Calculated properties

clean Ru(10$\bar{1}$0), reaction MoCl5 → MoCl4* + Cl* at a full inhibitor layer of (dimethylamino)trimethylsilane (bound by SiMe3(NMe2) → SiC5H14N* + ½ H2; 2.2 per nm²), surface cell area 0.92 nm² by r2SCAN+rVV10 (remark: r2SCAN+rVV10's magnetism here may be an artefact) -> reacting Mo-Cl distance at the transition state 3.31 angstrom, reacting Mo-Ru distance at the transition state 2.65 angstrom, reacting Cl-Ru distance at the transition state 2.45 angstrom